## clinopyroxene CoGeO3(110) surface, O-terminated, with Co beneath
r2SCAN+U results
moment within spheres of topmost atoms (Co): 2.49 μB

## Mg3Ag4 [I4/mmm], (110) surface, ending in Mg3Ag4 over Mg3Ag4
DFT-r2SCAN results
tensile surface stress averaged over directions: 1.0 N/m

## AgSiF5(11-1) surface [C2/c, #15], Ag-terminated, with F beneath
DFT-r2SCAN results
tensile surface stress averaged over directions: -0.2 N/m

## Zn3Mo2O9 [P21/m, #11], Nb-for-Mo substitution (Nb(Mo)), 2e Wyckoff site, (x, y, z) = (0.83, 0.25, 0.28)
r2SCAN with HSE06 band edges results
remark: further charges may be stable
unpaired electrons (charge 0): 1
unpaired electrons (charge -1): 0.00